Computed values

r²SCAN predicts that the (11-1) surface plane of monoclinic lithium magnesium oxide Li10Mg2O7 in C2/m (remark: on (11−1), next to Li, Mg and O) has an energy of H2's fragments side by side in r2SCAN of -0.60 eV. r²SCAN predicts that the (001) surface of CsTa9GaTe4 in P4/mmm (remark: on (001), next to Cs and Ta) has an energy of H2's fragments side by side in r2SCAN of 1.55 eV. r²SCAN predicts that the (001) surface plane of orthorhombic intermetallic YbPtInGa in Pnma (remark: on (001), next to Ga, In and Yb) has an energy of H2's fragments side by side in r2SCAN of -0.44 eV. r²SCAN gives the (100) surface plane of cubic C1 N3 Sr1 Th3 in Pm-3m (remark: on the SrThN2 side of (100), next to N and Th) an energy of H2's fragments side by side in r2SCAN of -0.43 eV. r²SCAN gives the (0001) surface plane of rhombohedral rubidium chromium oxide RbCrO2 in R-3m (remark: on (0001), nearest to O and Rb) an energy of H2's fragments side by side in r2SCAN of -1.34 eV. r²SCAN predicts that the (010) surface plane of monoclinic calcium lanthanum zirconium oxide CaLa2ZrO6 in P21/c (remark: on (010), nearest to Ca and O) has an energy of H2's fragments side by side in r2SCAN of -0.40 eV. r²SCAN predicts that the (001) surface plane of orthorhombic barium iridium oxide BaIr3O6 in Cmcm (remark: on (001), nearest to Ba and O) has an energy of H2's fragments side by side in r2SCAN of 0.57 eV. r²SCAN gives the (010) surface plane of monoclinic Hg1 Mn2 Pt1 Te40 Zn36 in Pm (remark: on the HgZn2PtTe4 side of (010), next to Pt) an energy of H2's fragments side by side in r2SCAN of -0.52 eV. r²SCAN gives the (311) surface plane of orthorhombic intermetallic ZrTiSn4 in F222 (remark: on the TiSn2 side of (311), next to Sn and Ti) an energy of H2's fragments side by side in r2SCAN of -0.10 eV. r²SCAN gives the (112) surface plane of tetragonal Mg2 Pt2 Sb1 Te1 in P-4m2 (remark: on (112), next to Mg and Pt) an energy of H2's fragments side by side in r2SCAN of -0.62 eV. r²SCAN gives the (001) surface plane of tetragonal intermetallic TiTaBi in P4/nmm (remark: on (001), next to Ta and Ti) an energy of H2's fragments side by side in r2SCAN of 0.10 eV. r²SCAN predicts that the (101) surface plane of tetragonal intermetallic Mg3Ni2 in P42/mnm (remark: on (101), next to Ni) has an energy of H2's fragments side by side in r2SCAN of -1.45 eV. r²SCAN predicts that the (11-20) surface of Mg3NiSbTe2 in R3m (remark: on (11−20), next to Mg and Ni) has an energy of H2's fragments side by side in r2SCAN of -0.54 eV. r²SCAN gives the (001) surface plane of orthorhombic cesium tantalum gallium telluride CsTa13GaTe4 in Pmmm (remark: on (001), next to Cs and Ta) an energy of H2's fragments side by side in r2SCAN of 1.58 eV. r²SCAN predicts that the (0001) surface plane of trigonal intermetallic Li7Pt2Bi3 in P-3m1 (remark: on the first side of (0001), next to Pt) has an energy of H2's fragments side by side in r2SCAN of -0.27 eV. r²SCAN predicts that the (001) surface plane of tetragonal intermetallic NaTi2W4Bi2 in I4/mmm (remark: on (001), next to Na) has an energy of H2's fragments side by side in r2SCAN of 1.18 eV.